Formula	Space group	Method	Remark	Result
Ga2Ag3Mg	Cmmm	r²SCAN	-	elastic stiffness C11 109 GPa; elastic stiffness C12 78.0 GPa; elastic stiffness C13 68.6 GPa; elastic stiffness C22 109 GPa; elastic stiffness C23 64.7 GPa; elastic stiffness C33 101 GPa
CuSmP2	I4/mmm	r²SCAN	-	elastic stiffness C11 210 GPa; elastic stiffness C12 49.7 GPa; elastic stiffness C13 70.1 GPa; elastic stiffness C33 182 GPa; elastic stiffness C44 74.2 GPa; elastic stiffness C66 62.5 GPa
BaTiSe3	C2221	r2SCAN+rVV10	elastically unstable	elastic stiffness C11 80.3 GPa; elastic stiffness C12 32.3 GPa; elastic stiffness C13 20.1 GPa; elastic stiffness C22 84.6 GPa; elastic stiffness C23 19.7 GPa; elastic stiffness C33 106 GPa
Pd4Si	Fdd2	r²SCAN	-	elastic stiffness C11 184 GPa; elastic stiffness C12 182 GPa; elastic stiffness C13 127 GPa; elastic stiffness C22 206 GPa; elastic stiffness C23 142 GPa; elastic stiffness C33 177 GPa
Zr5ScN4	C2/m	r²SCAN	-	elastic stiffness C44 80.5 GPa; elastic stiffness C55 89.2 GPa; elastic stiffness C66 126 GPa; elastic stiffness C15 -12.7 GPa; elastic stiffness C25 14.2 GPa; elastic stiffness C35 18.2 GPa
ordered AgIn0.5Ga0.5Se2	I-4	r2SCAN+rVV10	-	elastic stiffness C11 71.6 GPa; elastic stiffness C12 51.8 GPa; elastic stiffness C13 50.0 GPa; elastic stiffness C33 62.7 GPa; elastic stiffness C44 15.5 GPa; elastic stiffness C66 22.6 GPa
Cr12Fe3S20	P-1	r²SCAN	-	elastic stiffness C44 41.5 GPa; elastic stiffness C55 59.8 GPa; elastic stiffness C66 50.7 GPa; elastic stiffness C14 1.1 GPa; elastic stiffness C15 1.9 GPa; elastic stiffness C16 5.5 GPa
Ag3Ni2Sc3	P-62m	r²SCAN	-	elastic stiffness C11 159 GPa; elastic stiffness C12 85.2 GPa; elastic stiffness C13 76.7 GPa; elastic stiffness C33 112 GPa; elastic stiffness C44 39.5 GPa
CuMgP	Pnma	r²SCAN	-	elastic stiffness C44 56.7 GPa; elastic stiffness C55 60.4 GPa; elastic stiffness C66 35.4 GPa
Pt7Rh5	C2/m	r²SCAN	-	elastic stiffness C46 -0.4 GPa
Sr2IrGe	Amm2	r²SCAN	-	elastic stiffness C44 28.1 GPa; elastic stiffness C55 18.0 GPa; elastic stiffness C66 16.7 GPa
LaCu2O4	I41/a	r²SCAN	-	elastic stiffness C11 211 GPa; elastic stiffness C12 105 GPa; elastic stiffness C13 120 GPa; elastic stiffness C33 357 GPa; elastic stiffness C44 52.5 GPa; elastic stiffness C66 38.7 GPa
V3Sr5O12F	P6_3/m	r²SCAN	-	elastic stiffness C11 119 GPa; elastic stiffness C12 47.2 GPa; elastic stiffness C13 51.2 GPa; elastic stiffness C33 152 GPa; elastic stiffness C44 28.7 GPa
MgCaBa2	P4/mmm	r²SCAN	-	elastic stiffness C11 22.1 GPa; elastic stiffness C12 8.4 GPa; elastic stiffness C13 12.3 GPa; elastic stiffness C33 13.9 GPa; elastic stiffness C44 14.1 GPa; elastic stiffness C66 12.2 GPa
CuRh6Cr	P4/mmm	r²SCAN	-	elastic stiffness C11 354 GPa; elastic stiffness C12 187 GPa; elastic stiffness C13 184 GPa; elastic stiffness C33 354 GPa; elastic stiffness C44 160 GPa; elastic stiffness C66 169 GPa
C12H10Cl2N2S2	Cc	r2SCAN+rVV10	-	elastic stiffness C46 0.9 GPa
Zn6Rh2Mn	C2/m	r²SCAN	-	elastic stiffness C44 86.2 GPa; elastic stiffness C55 73.1 GPa; elastic stiffness C66 77.6 GPa; elastic stiffness C15 -3.2 GPa; elastic stiffness C25 -0.3 GPa; elastic stiffness C35 4.2 GPa
C6H6ClN5	P21	r2SCAN+rVV10	-	elastic stiffness C44 6.9 GPa; elastic stiffness C55 15.8 GPa; elastic stiffness C66 9.6 GPa; elastic stiffness C15 9.2 GPa; elastic stiffness C25 -0.9 GPa; elastic stiffness C35 8.3 GPa
SnSc2CoO6	R3	r2SCAN+U	-	elastic stiffness C11 301 GPa; elastic stiffness C12 159 GPa; elastic stiffness C13 117 GPa; elastic stiffness C33 251 GPa; elastic stiffness C44 69.7 GPa; elastic stiffness C14 8.9 GPa
AlIn3La3	C2/m	r²SCAN	-	elastic stiffness C46 -0.3 GPa
Li2Ca3N6	Pmma	r²SCAN	-	elastic stiffness C11 132 GPa; elastic stiffness C12 27.4 GPa; elastic stiffness C13 27.6 GPa; elastic stiffness C22 151 GPa; elastic stiffness C23 58.4 GPa; elastic stiffness C33 151 GPa
PtSr2Ba	Cmcm	r2SCAN+rVV10	-	elastic stiffness C11 46.2 GPa; elastic stiffness C12 13.5 GPa; elastic stiffness C13 17.5 GPa; elastic stiffness C22 27.7 GPa; elastic stiffness C23 9.2 GPa; elastic stiffness C33 31.3 GPa
NiMnP2	Pmc2_1	r²SCAN	-	elastic stiffness C11 158 GPa; elastic stiffness C12 18.8 GPa; elastic stiffness C13 36.7 GPa; elastic stiffness C22 204 GPa; elastic stiffness C23 56.5 GPa; elastic stiffness C33 282 GPa
Fe2TaHf	Fm-3m	r²SCAN	-	elastic stiffness C11 326 GPa; elastic stiffness C12 114 GPa; elastic stiffness C44 58.6 GPa